With HSE06 on r²SCAN geometries, we obtain for an O atom (bonded to 1 In and 3 Zn; 2.92 Å from the defect) at an O vacancy holding one H (charge +1; as H on metal; the missing O was bonded to 2 In and 2 Zn; nearest metals In at 2.1 Å, Zn at 2.2 Å, Zn at 2.6 Å, In at 2.6 Å and Zn at 3.3 Å) in a-In-Zn-O (cation ratio In:Zn = 2:1) (remark: such values missed their lab check; a learned potential made the glass) a quadrupole coupling C_Q of ¹⁷O of -1.73 MHz.

Calculations on an O atom (bonded to 3 In and 1 Zn at 2.06 to 2.29 Å) in a-InGaZnO (In:Ga:Zn = 2:2:1) (defect-free, quenched sample 3) with HSE06 on r²SCAN geometries (remark: such values missed their lab check; a learned potential made the glass) yield a quadrupole coupling C_Q of ¹⁷O of 2.05 MHz.

Calculations on an O atom (bonded to 2 Ga and 1 Zn at 1.83 to 1.94 Å) in amorphous InGaZnO4 (defect-free, quenched sample 5) with r²SCAN with semicore states (remark: such values missed their lab check; a learned potential made the glass) yield a quadrupole coupling C_Q of ¹⁷O of 5.12 MHz.

With LAK on r²SCAN geometries, we obtain for an O atom (bonded to 1 In and 3 Zn; 3.07 Å from the defect) at interstitial H (charge -1; as H on metal; nearest metals Zn at 1.6 Å, Zn at 1.7 Å, Ga at 3.1 Å, In at 3.3 Å and In at 3.3 Å) in a-InGaZnO (In:Ga:Zn = 3:1:2) (remark: such values missed their lab check; a learned potential made the glass; usually not the lowest form at this charge) a quadrupole coupling C_Q of ¹⁷O of -2.07 MHz.